Simulation summary

GGA-PBE run on LiAg3Cl4 (space group C2/m), +3% biaxial strain in the (001) plane (remark: doubtful) finished: directional harmonic mean hole mass ⟨1/mh*⟩⁻¹ = 0.999 m₀
GGA-PBEsol run on Cu2ZnHfSe4 (space group I-4, #82), uniaxial strain ε = +1% along [001] finished: directional harmonic mean hole mass ⟨1/mh*⟩⁻¹ = 0.654 m₀, elastic strain energy = 0.241 meV/atom, uniaxial stress (tension positive) = 0.365 GPa
WC run on Li2TaSbO6 (space group R-3, #148) finished: directional harmonic mean hole mass ⟨1/mh*⟩⁻¹ = 2.048 m₀
r²SCAN run on GaAlS3 (space group Cc, #9), biaxial ε∥ = -0.75%, (001) plane finished: directional harmonic mean hole mass ⟨1/mh*⟩⁻¹ = 1.391 m₀, elastic strain energy = 0.713 meV/atom, average in-plane stress (tensile positive) = -0.584 GPa
GGA-PBE run on ordered Cd0.5Zn0.5PtF6 (space group P-1, #2) (remark: doubtful) finished: directional harmonic mean hole mass ⟨1/mh*⟩⁻¹ = 3.601 m₀
GGA-PBE run on barium dioxide (space group Pnma, #62) finished: directional harmonic mean hole mass ⟨1/mh*⟩⁻¹ = 4.135 m₀
r²SCAN+rVV10 run on ordered Hf0.5Zr0.25Ti0.25O2 (space group Amm2, #38) (remark: doubtful) finished: directional harmonic mean hole mass ⟨1/mh*⟩⁻¹ = 1.713 m₀
GFN1-xTB (tight binding) run on W2S3Se, sheet, +1% biaxial strain in its plane (remark: doubtful) finished: directional harmonic mean hole mass ⟨1/mh*⟩⁻¹ = 1.174 m₀
r²SCAN run on ordered Hf0.25Ti0.75O2 (space group C2/m, #12), uniaxial strain ε = -1.5% along [001] finished: directional harmonic mean hole mass ⟨1/mh*⟩⁻¹ = 2.513 m₀, elastic strain energy = 1.174 meV/atom, uniaxial stress (tension positive) = -2.277 GPa
r²SCAN run on ordered In0.5Al0.5N (space group Cm, #8), uniaxial strain ε = +2.4% along [010] finished: directional harmonic mean hole mass ⟨1/mh*⟩⁻¹ = 0.512 m₀, elastic strain energy = 5.124 meV/atom, uniaxial stress (tension positive) = 5.311 GPa
GGA-PBEsol run on ordered LiTa0.5Nb0.5O3 (space group R3, #146), biaxial ε∥ = +2%, (0001) plane finished: directional harmonic mean hole mass ⟨1/mh*⟩⁻¹ = 2.157 m₀, elastic strain energy = 5.101 meV/atom, average in-plane stress (tensile positive) = 4.205 GPa
GGA-PBEsol run on Mg3AsH3 (space group Pm-3m, #221) finished: directional harmonic mean hole mass ⟨1/mh*⟩⁻¹ = 0.648 m₀, G_VRH = 34.99 GPa, E_VRH = 84.93 GPa, elastic tensor component C11 = 109.5 GPa, elastic tensor component C12 = 19.41 GPa